DFT results

BEEF-vdW on rescaled rev-vdW-DF2 geometries predicts that subsurface interstitial N under the stepped Mo(321) surface (the most weakly bound atom of an adsorbed layer of 5.4 N atoms/nm² (3 per cell), with the others left on the surface, most stable site 2.15 to 4.3 Å deep) (remark: the same calculation in rev-vdW-DF2 missed its lab check on pure metals; a whole plane shifted sideways, so it may depend on the slab's size) has a ΔE vs. N(ads) of 1.79 eV.
rev-vdW-DF2//r²SCAN+rVV10 gives the etch step *Ga + *SbH2 + HBr(g) → *Ga-Br + SbH3(g) (HBr turning SbH2 into SbH3; once the site has reacted with 2 HBr) on clean GaSb(110) surface (cell area 1.58 nm²) (remark: not checked against measurements) an E_ads of the reactant (negative if bound) of -0.50 eV, an overall reaction energy (isolated reactants to isolated products) of 0.42 eV, a reaction energy from separated reactants to separated products at the most favorable site found of -0.49 eV and an energy change on forming the adsorbed products from the separated reactants of -0.21 eV.
r²SCAN on r²SCAN+rVV10 geometries gives a W atom (bonded to 6 F, and to N of the surface) of intact adsorbed WF6 on NH2/H-terminated AlN(10-10) (one NH2 on each top-layer Al, one H on each top-layer N) (coverage 1.08 × 10¹⁴ cm⁻²) (remark: at best metastable, as a reacted form is lower; a bond of the surface opens) a ground-state partial charge on W from Bader analysis of 3.24 e.
HISS gives substitutional In on the P site near the interface of In0.5Ga0.5As grown pseudomorphically on InP(001) (5.2 Å from the interface 1 plane, in InP, coordinated to 4 In) (remark: one site in one model; not converged with the cell's size; the same calculation in HSE06 missed its lab check) an effective U for charge state +1 of 0.48 eV.
r2SCAN meta-GGA gives wurtzite Al0.67Sc0.33N with 4.17% Ca and 4.17% Hf on the cation sublattice (zero stress, one Al28Sc16Hf2Ca2N48 special quasirandom structure (SQS)) (remark: the same calculation in r2SCAN+rVV10 missed its lab check) an ε_∞,⊥ of 5.11 and an electronic contribution-only relative permittivity ε_∞,33, 3 ∥ c of 5.36.
LAK on r²SCAN geometries gives an O atom (bonded to 3 In; 2.81 Å from the defect) at interstitial H (charge -1; as H on metal; nearest metals In at 1.9 Å, In at 2.0 Å, In at 2.8 Å, Zn at 3.0 Å and In at 3.2 Å) in amorphous In-Zn-O with In:Zn = 5:1 (remark: such values missed their lab check; a learned potential made the glass; usually not the lowest form at this charge; includes a lasting rearrangement of the glass) an oxygen-17 quadrupolar coupling C_Q of 5.06 MHz.
r²SCAN+rVV10 predicts that polar orthorhombic (Pca21) ZrO2 with Ge on 3.12% of the cation sites and Ti on 3.12% of the cation sites (stress-free, one quasi-random Zr30GeTiO64 cell, uniform polarization reversal through the tetragonal structure) (remark: not checked against measurements) has a switching barrier E_b of 26.1 meV per formula unit, an E_reversed − E_initial (dopants fixed in place) of 4.3 meV per formula unit and a P_s along c (ΔP/2) of 48.1 μC/cm².
PBEsol ΔSCF on r²SCAN geometries gives a Si substitutional on Y paired with a N substitutional on O in C-type Y2O3 (charge 0, on the Y site with 6 O at 2.25 to 2.33 Å, atom: O with 1 Si at 1.73 Å and 3 Y at 2.43 to 2.47 Å, 1.7 Å from the defect) (remark: such values missed their lab check) an O 1s binding energy shift with respect to the pristine bulk of 0.80 eV.
rev-vdW-DF2 predicts that decomposition of adsorbed Co(CH2CHCH2)(CO)3 to adsorbed Co(CH2CHCH2)(CO)2 and adsorbed CO on Co/Si-terminated CoSi2(110) (remark: this method missed its lab check; an adsorbed state has a lower form, perhaps behind a barrier; DFT didn't follow the whole path) has a forward activation barrier from the adsorbed reactant of 0.14 eV.
RPBE//r²SCAN+rVV10 gives the ligand transfer F* + SiBr4 → Br* + SiFBr3, which hands Br to a top Al atom (originally bonded to 5 F) on α-AlF3(01-12) at the pentacoordinated surface site (1.92 nm² supercell) (remark: not checked against measurements; the ligand ends on another atom) an overall reaction energy, separated reactants to separated products of 0.02 eV and a desorption energy of the volatile product of -1.19 eV.
r2SCAN meta-GGA predicts that an O atom (bonded to 2 Ga and 1 Zn; 2.73 Å from the defect) at an O vacancy with one H 2.6 Å away (charge -1; as H on metal; the missing O was bonded to 1 In, 1 Ga and 1 Zn; the metals nearest to the vacant site are In at 1.5 Å, Ga at 1.6 Å, Ga at 2.6 Å, Ga at 3.5 Å and Ga at 3.6 Å) in amorphous InGaZnO4 (remark: such values missed their lab check; a learned potential made the glass; the structure isn't a minimum in HSE06; metals trap two of the electrons, and in HSE06 such forms are almost never as stable as charge +1) has an oxygen-17 quadrupolar coupling C_Q of 4.13 MHz and a quadrupolar asymmetry of 0.42.
r²SCAN+rVV10 predicts that the reaction Si-O + H2S → Si-SH + H-O of one molecule with one Si-O bond in FSG dielectric (SiOF) with [F] = 7 at.% (Si36F8O68) (at the transition state, at one 1.63 Å Si–O bond picked for a low product, with the attacked Si bonded to 4 O, and the leaving O to 2 Si at 128° to the bond) (remark: the glass is a bond-switching model) has a Si···O separation of the attacked centre and the leaving atom of 1.81 Å, an interatomic distance from the attacked Si center to the S of the reacting molecule of 2.26 Å, an internuclear distance r from the transferred H to the S of the attacking molecule of 2.46 Å and an internuclear distance r from the migrating H to the leaving-group O of 0.99 Å.
r²SCAN+rVV10 predicts that the band of the O-H stretch of hydrogen-bonded OH bonded to Hf and Si (one mode per cell) at the reacting site before the step O-HfCl3* + tBuOH → O-HfCl2(OtBu)* + HCl (earlier: HfCl4 binds at O-H and loses Cl as HCl) on hydroxylated α-cristobalite SiO2(101) (single silanols, 4.9 OH/nm²) (1.6 nm² surface cell) (remark: such values missed their lab check in r2SCAN+rVV10; rough for a hydrogen-bonded group) has an anharmonicity-corrected wavenumber (Morse model) of 3326 cm^-1.
PBE0-D3(BJ)//ωB97X-D3(BJ) predicts that the reactant complex of the gas-phase oxidative addition CoCl2 + CH3OH → CoH(CH3O)Cl2 (quartet) (remark: not checked against measurements) has a ΔH(298 K) relative to separated reactants of -87.8 kJ mol⁻¹.
LAK on r²SCAN geometries gives an O atom (bonded to 1 In and 3 Zn; 3.27 Å from the defect) at an O vacancy holding one H (charge -1; as H on metal; the missing O was bonded to 2 In and 1 Zn; nearest metals In at 1.7 Å, Zn at 1.8 Å, In at 2.6 Å, Zn at 2.8 Å and In at 3.0 Å) in amorphous In-Zn-O with In:Zn = 1:5 (remark: such values missed their lab check; a learned potential made the glass; it may ionize in a larger cell; metals trap two of the electrons, and in HSE06 such forms are almost never as stable as charge +1) an oxygen-17 quadrupolar coupling C_Q of 1.54 MHz.
r²SCAN-D4/SMD//B3LYP-D4 predicts that Si–Si bond breaking by HF attack on Si(OH)3-SiF3 in water (cluster model for Si) (explicit solvation by 3 further H2O, 1 mol dm⁻³ etchant, by an associative mechanism) (remark: this method missed its lab check; in ωB97M-V/SMD it lies below a neighboring minimum, so is no barrier from that side) has a free energy of the H-transfer transition state TS3 relative to the isolated reactants at 25 °C of -4.4 kJ mol⁻¹.
LAK on r²SCAN geometries gives α-Ga2O3 (R-3c) doped with Ce on 1.56% of the Ga sites (6.5×10²⁰ cm⁻³) (periodic charge-neutral doping, pristine r2SCAN lattice constants, SOC not included) (remark: not checked against measurements; dopant states pin the Fermi level, so the carrier count is an estimate) a total spin moment per impurity of 0.93 Bohr magnetons, a magnetisation projected onto the Ce atom of 0.92 Bohr magnetons and a contribution of Ce's neighbours to the magnetic moment of -0.04 Bohr magnetons.
r2SCAN meta-GGA gives an O atom (bonded to 2 Ga and 1 Zn; 3.96 Å from the defect) at interstitial H (charge +1; as a hydroxyl; nearest metals Ga at 2.5 Å, Ga at 2.6 Å, Ga at 2.7 Å, Zn at 2.9 Å and Ga at 2.9 Å) in amorphous Ga-Zn-O with Ga:Zn = 2:1 (remark: such values missed their lab check; a learned potential made the glass; includes a lasting rearrangement of the glass) an oxygen-17 quadrupolar coupling C_Q of 4.63 MHz and a quadrupolar asymmetry of 0.31.
r2SCAN meta-GGA gives an O atom (bonded to 1 Ga and 3 Zn; 2.65 Å from the defect) at an O vacancy holding one H (charge +1; as H on metal; the missing O was bonded to 2 Ga and 1 Zn; nearest metals Ga at 1.9 Å, Ga at 2.0 Å, Zn at 2.6 Å, Zn at 3.0 Å and Zn at 3.4 Å) in amorphous Ga-Zn oxide (Ga:Zn = 1:5) (remark: such values missed their lab check; a learned potential made the glass) an oxygen-17 quadrupolar coupling C_Q of -1.44 MHz and a quadrupolar asymmetry of 0.24.
r²SCAN+rVV10 gives a C atom (bonded to 2 O, and to O of the surface) of intact adsorbed CO2 on hydroxylated (001) face of monoclinic-phase HfO2 bearing 7.6 bridging OH groups per square nanometer (coverage 0.95 × 10¹⁴ cm⁻²) (remark: a bond of the surface opens) a min. C-O bond distance of 1.21 Å, a length of the longest carbon–oxygen bond of 1.42 Å, a bond length between adsorbate C and surface O of 1.28 Å and a vertical distance above the highest heavy atom of the adsorbate-free surface of 1.1 Å.
r²SCAN on PBEsol geometries predicts that randomly distributed Pd_Cu substitutional defects in cubic Cu [Fm-3m, no. 225] (25.0 defects per 100 lattice sites) has a density of states at the Fermi level of 0.31 states/(eV atom).
harmonic transition-state theory on rev-vdW-DF2 gives the elementary step RhCl(CO)2* → Rh(CO)2* + Cl* on O-covered Rh(211) with 7.5 preadsorbed O atoms per nm² (supercell area of 1.07 nm²) (remark: this method missed its lab check on clean surfaces' barriers; the barrier may be too high, as the path starts above the reactants' lowest state; the layer rearranges into a higher form than its reference, and a lower one may exist; may be too fast, as any rise to the separated fragments isn't counted) a log₁₀ of the reaction probability per gas-surface collision at 300 °C, without blocking by the layer of 0.0.
HSE06 on r²SCAN geometries gives an In atom (bonded to 6 O; to 5 O without the defect; 3.57 Å from the defect) at an O vacancy holding two H (charge 0; as two H on metals; the missing O was bonded to 1 In, 1 Ga and 1 Zn; nearest metals Ga at 1.7 Å, Zn at 2.1 Å, In at 2.2 Å, Zn at 3.4 Å and Ga at 3.5 Å) in amorphous mixed oxide of indium, gallium and zinc in the atomic proportions 2:1:2 (remark: such values missed their lab check, which had only other elements; a learned potential made the glass) a quadrupole coupling constant C_Q of ¹¹⁵In of 206 MHz.
r2SCAN meta-GGA gives an Pd atom occupying an Ni site in amorphous Ni50Zr50 (mean of the per-site values) (remark: not checked against measurements; a learned potential made the glass; only 1 site gave a value; sites were chosen for an easy hop of the host's atom) an impurity–vacancy binding energy with a neighboring V_Ni (positive values mean attraction) of -0.13 eV and a barrier to jump into a neighbouring Ni vacancy of 0.42 eV.
r2SCAN meta-GGA gives cubic magnesium aluminum oxide MgAl2O4 [Fd-3m, no. 227] (spinel, shear system (111)[11-2], other stress components relaxed) (remark: not checked against measurements; approximate; only a few wavevectors were tested) a soft-phonon-limited theoretical strength (true stress) of 14.6 GPa and an engineering shear strain γ at first instability of 33.2 %.
PBEsol on r²SCAN geometries gives a Co substitutional on Si in tetragonal molybdenum silicide MoSi2 [I4/mmm, no. 139] (chemical potentials bounded by the elemental phases or spontaneous vacancy formation, competing compounds not considered) (remark: not checked against measurements; may not be converged with the cell's size) a defect formation energy of dissolved Co, Mo-rich chemical potentials, bulk Co reference of 1.45 eV and a defect formation energy of dissolved Co, Si-rich chemical potentials, bulk Co reference of 2.35 eV.
LAK ΔSCF on r²SCAN geometries gives an In atom (with a share of the trapped electrons; neighbours O at 2.13, 2.17, 2.22, 2.32 and 2.41 Å; nearest metal In at 2.89 Å; 2.69 Å from the defect) at interstitial H (charge -1; as a hydroxyl; nearest metals In at 2.6 Å, In at 2.7 Å, In at 2.7 Å, In at 2.7 Å and In at 2.7 Å) in amorphous mixed oxide of indium, gallium and zinc in the atomic proportions 4:1:1 (remark: not checked against measurements; a learned potential made the glass; the structure isn't a minimum in HSE06; it may ionize in a larger cell; metals trap two of the electrons, and in HSE06 such forms are almost never as stable as charge +1; without the cell's charged background, about 0.2 eV higher per unit of positive charge) an In 3d chemical shift in binding energy, referenced to the average of all In sites in the defect-free film of -0.20 eV.
r²SCAN with a full core hole predicts that an O atom (neighbours Ga at 1.83 Å (which has 4 O), Zn at 2.06 Å (4 O), In at 2.14 Å (5 O), Zn at 2.16 Å (5 O); 2.58 Å from the defect) at an O vacancy (charge +2; the missing O was bonded to 2 In and 1 Ga; nearest metals In at 2.2 Å, Ga at 2.3 Å, In at 2.6 Å, In at 3.0 Å and Ga at 3.4 Å) in amorphous mixed oxide of indium, gallium and zinc in the atomic proportions 3:2:1 (remark: such values missed their lab check; a learned potential made the glass) has an O K-edge XANES onset shift (same atom, with defect minus without) of -0.44 eV and an O K-edge absorption centroid shift relative to the same atom without the defect of -0.26 eV.
ωB97X-D3(BJ) gives the PtCl2(CO)···HF precursor complex on the gas-phase oxidative-addition pathway to PtHCl2F(CO) (singlet state) a ΔS with respect to the free reactants at 298 K and 1 bar of -137.4 J/(mol K), a length of the additional Cl-H bond between the two reactants of 2.08 Å, a Mayer bond order of the additional Cl–H bond between the two reactants of 0.15 and a Hirshfeld partial charge summed over the first reactant's atoms of -0.09 e.
r2SCAN meta-GGA predicts that a Ga atom (bonded to 4 O; 3.88 Å from the defect) at an O vacancy with one H 4.0 Å away (charge +1; as H on metal; the missing O was bonded to 3 Ga; the metals nearest to the vacant site are Ga at 1.7 Å, Ga at 2.1 Å, Ga at 2.4 Å, Ga at 3.0 Å and Ga at 3.4 Å) in amorphous Ga-Zn-O with Ga:Zn = 5:1 (remark: not checked against measurements; a learned potential made the glass; includes a lasting rearrangement of the glass; without the cell's charged background, about 0.2 eV higher per unit of positive charge; with the core hole its sign may differ) has an initial-state Ga 1s core-level binding energy shift relative to the Ga average in the defect-free film of -0.16 eV and an initial-state contribution to the Ga 1s binding energy shift, referenced to the same atom with no defect present of -0.14 eV.
DD-r²SCAN predicts that a Ta substitutional on Ga in zinc-blende GaP (spin magnetic moments of 0 and 1 μB in charge states +2 and +1, respectively) has a transition level ε(2+/+) measured from the VBM of 0.32 eV and a transition level ε(2+/+) measured down from the CBM of 2.03 eV.
optB88-vdW on rev-vdW-DF2 geometries gives an ordered monolayer of the carboxylic acid C12H25NO2 (R-COOH → RCOO* + ½ H2, R = 11-aminoundecyl) on bare (0001)-oriented cobalt surface (surface density 3.81 molecules per nm², 1 in each cell) (remark: this kind of calculation missed its lab check; such changes were mostly too negative; noisy by about 0.05 eV) a work-function modification Δϕ due to the coating of -1.89 eV.